Simulation summary

amorphous hydrogenated silicon carbide (a-SiC:H) containing 42 at.% hydrogen (Si40C44H60 model), reaction Si-H + HBr → Si-Br + H2 of one molecule with one Si-H bond, at one 1.48 Å bond picked as typical, with the attacked Si bonded to 1 H and 3 C, and the leaving H to 1 Si, before the molecule comes by r2SCAN+rVV10 (remark: the glass is a bond-switching model) => Bader effective charge of the Si being attacked 2.75 e, atoms-in-molecules (AIM) net charge of the leaving hydrogen -0.66 e